First-principles data

Compound, Space group, Functional, Cell volume per atom [Å³ per atom]
GaVO2(OH)2, "C2/m, monoclinic", r2SCAN+rVV10, 8.9